Simulation summary

1. ordered In0.5Ga0.5N (space group No. 115), biaxial ε∥ = -1%, (110) plane: SevenNet-l3i5+D3(BJ) (machine-learned potential) E(ε) − E(0) 1.431 meV atom⁻¹, half-trace of the in-plane stress tensor (compression negative) -1.707 GPa
2. ordered Sn0.25Si0.75 (space group No. 156), biaxial ε∥ = -2.4%, (0001) plane: GFN1-xTB (tight binding) E(ε) − E(0) 12.64 meV atom⁻¹, half-trace of the in-plane stress tensor (compression negative) -3.384 GPa
3. lithium zinc phosphide (space group No. 216), uniaxial [001] strain of -0.5%: PET-MAD-S 1.6 (machine-learned potential) E(ε) − E(0) 0.149 meV atom⁻¹, σ (uniaxial, tension positive) -0.601 GPa
4. rock-salt SrO (space group Fm-3m), +0.5% biaxial strain in the (111) plane: rigid-ion Morse (force field) E(ε) − E(0) 0.298 meV atom⁻¹, half-trace of the in-plane stress tensor (compression negative) 0.559 GPa
5. zinc-blende ZnS, [001], [110] shear strain component = +4.5%: LDA E(ε) − E(0) 6.101 meV atom⁻¹, shearing stress 2.325 GPa
6. Ti2Cd (space group No. 139), biaxial ε∥ = +0.8%, (001) plane: MACE-MPA-0 (machine-learned potential) E(ε) − E(0) 0.904 meV atom⁻¹, half-trace of the in-plane stress tensor (compression negative) 0.962 GPa
7. Ge3Si (space group P-4m2), +3% biaxial strain in the (001) plane, other dimensions held: Tersoff (force field) E(ε) − E(0) 22.02 meV atom⁻¹, half-trace of the in-plane stress tensor (compression negative) 5.026 GPa
8. wurtzite indium(III) nitride, biaxial ε∥ = +1.2%, (0001) plane: PBE E(ε) − E(0) 3.118 meV atom⁻¹, half-trace of the in-plane stress tensor (compression negative) 2.722 GPa